DFT results

[DFT-r2SCAN] monoclinic Ba2Zn2ClF7 (No. 11): shear modulus = 29 GPa, Young's modulus of elasticity = 75 GPa
[DFT (LDA)] MgRhB4 (Cmmm): shear modulus = 135 GPa, Young's modulus of elasticity = 336 GPa
[DFT-r2SCAN] monoclinic Sn4O7 (No. 10): shear modulus = 63 GPa, Young's modulus of elasticity = 160 GPa
[DFT-r2SCAN] monoclinic LuPd2Ag2 (No. 12): shear modulus = 32 GPa, Young's modulus of elasticity = 89 GPa
[r²SCAN+rVV10] tetragonal Sr3PbSeS3 (No. 123): shear modulus = 33 GPa, Young's modulus of elasticity = 82 GPa
[r²SCAN+rVV10] baddeleyite-type TiO2: shear modulus = 103 GPa, Young's modulus of elasticity = 265 GPa [expt.: TiO2 (phase not stated): Young's modulus 280 GPa (typical, dense ceramic); TiO2 (rutile, P42/mnm): shear modulus 112.44 GPa (single crystal, 298 K, Hill average from single-crystal constants, ultrasonic pulse)]
[DFT-r2SCAN] Ta4V2C (Fd-3m): shear modulus = 105 GPa, Young's modulus of elasticity = 273 GPa
[DFT-PBEsol] monoclinic NiPdP4 (No. 10): shear modulus = 79 GPa, Young's modulus of elasticity = 203 GPa
[r²SCAN+U] MgWO4 (P-43m): shear modulus = 33 GPa, Young's modulus of elasticity = 91 GPa
[DFT-r2SCAN] tetragonal RbBaYWO6 (No. 131): shear modulus = 85 GPa, Young's modulus of elasticity = 214 GPa
[DFT-r2SCAN] hexagonal Ti5Si3B (No. 193): shear modulus = 121 GPa, Young's modulus of elasticity = 291 GPa
[r²SCAN+rVV10] hexagonal ordered Sn0.5Ge0.5Te (No. 186): shear modulus = 18 GPa, Young's modulus of elasticity = 45 GPa